Crystal & Space group & System & Theory & Remark & Result \\
\hline
Ti2CrCN2 & I4mm & neutral Cr vacancy, 30-atom cell & r2SCAN+rVV10 & not the ground state & DOS near E_F (about ±0.4 eV) 0.176 states/eV per atom; degree of spin polarisation around E_F -5.64 %; total magnetic moment per cell 10.94 Bohr magnetons; maximum atom-resolved spin moment 2.348 Bohr magnetons \\
Ti3Si & Pm-3n, #223 & Nb_{Ti}, 1 of 24 replaced & r2SCAN+SOC & - & DOS near E_F (about ±0.4 eV) 1.322 states/eV per atom \\
Rh2IrTi & P4/mmm, #123 & - & DFT (PBEsol) & - & DOS near E_F (about ±0.4 eV) 0.832 states/eV per atom; alloy formation enthalpy from the Pm-3m parent compounds TiIr3 and TiRh3 -2.120 meV/atom \\
InNiSc2 & P4/mmm, #123 & Sc_{i}^{0}, 32 atoms/cell & HSEsol & - & DOS near E_F (about ±0.4 eV) 0.453 states/eV per atom \\
RhNb & P4/mmm, #123 & Hf_{Nb}, 1 of 16 replaced & DFT (PBEsol) & - & DOS near E_F (about ±0.4 eV) 0.842 states/eV per atom \\
Ag6BaP2 & P4/mmm, #123 & - & rev-vdW-DF2 & - & DOS near E_F (about ±0.4 eV) 0.268 states/eV per atom \\
Al2Ga6N7P & P3m1, #156 & V_{Ga}^{0} (site 4 of 6), 48 atoms/cell & r2SCAN meta-GGA & - & DOS near E_F (about ±0.4 eV) 0.137 states/eV per atom \\
GaRh2CaSi & P4/nmm, #129 & Cu_{Ga}, 1 of 6 replaced & HSE06 hybrid DFT & - & DOS near E_F (about ±0.4 eV) 0.262 states/eV per atom \\
InZr4N & P2/m, #10 & V_{N}^{0}, 24 atoms/cell & r2SCAN meta-GGA & - & DOS near E_F (about ±0.4 eV) 0.764 states/eV per atom \\
ZnCu4Hf & F-43m, #216 & Zr_{Hf}, 1 of 4 replaced & r2SCAN+SOC & - & DOS near E_F (about ±0.4 eV) 0.280 states/eV per atom \\
AlGa2Y6 & P-62m, #189 & Al_{Y}^{0} (11-fold site), 27 atoms/cell & HSE06 hybrid DFT & - & DOS near E_F (about ±0.4 eV) 0.763 states/eV per atom \\
Ni7Pd2La3 & C2/m, #12 & Co_{Pd}, 1 of 6 replaced & r2SCAN meta-GGA & - & DOS near E_F (about ±0.4 eV) 0.720 states/eV per atom; degree of spin polarisation around E_F -11.66 %; total magnetic moment per cell 2.734 Bohr magnetons; maximum atom-resolved spin moment 1.845 Bohr magnetons \\
ZnMg4Sr & Pmma, #51 & - & SCAN & - & DOS near E_F (about ±0.4 eV) 0.479 states/eV per atom \\
GaZnCo2Ir2Ti2 & P-4m2, #115 & Al_{Zn}, 1 of 4 replaced & r2SCAN+rVV10 & - & DOS near E_F (about ±0.4 eV) 0.336 states/eV per atom; degree of spin polarisation around E_F 57.60 %; total magnetic moment per cell 5.44 Bohr magnetons; maximum atom-resolved spin moment 1.173 Bohr magnetons \\
SnSi4Ge5 & R3m, #160 & - & DFT (PBEsol) & - & DOS near E_F (about ±0.4 eV) 0.097 states/eV per atom \\
HfTiAg2 & Cmm2 & - & HSE06 hybrid DFT & - & DOS near E_F (about ±0.4 eV) 0.442 states/eV per atom \\
C15 Rh2La & - & Fe_{Rh}, 1 of 16 replaced & HSE06 hybrid DFT & doubtful & DOS near E_F (about ±0.4 eV) 0.441 states/eV per atom \\
Au2Ba4O & I4/mmm, #139 & - & revTPSS & - & DOS near E_F (about ±0.4 eV) 0.824 states/eV per atom \\
IrCu2In3 & C2/m & - & N12 & - & DOS near E_F (about ±0.4 eV) 0.327 states/eV per atom \\
LaIrSiN & P4/nmm & Al substituting for Si, 1 in 8 & AM05 & - & DOS near E_F (about ±0.4 eV) 0.342 states/eV per atom \\
CoMgAs & Pnma, #62 & - & HISS & - & DOS near E_F (about ±0.4 eV) 0.416 states/eV per atom \\
Hf5CdSi4 & Imma & far pair & SCAN+rVV10 & - & DOS near E_F (about ±0.4 eV) 0.496 states/eV per atom \\
Sn4AgIr3Sr2 & P-4m2, #115 & - & rev-vdW-DF2 & - & DOS near E_F (about ±0.4 eV) 0.612 states/eV per atom \\
Mo5W2Ta & I4/mmm, #139 & - & OFR2 & - & DOS near E_F (about ±0.4 eV) 0.490 states/eV per atom \\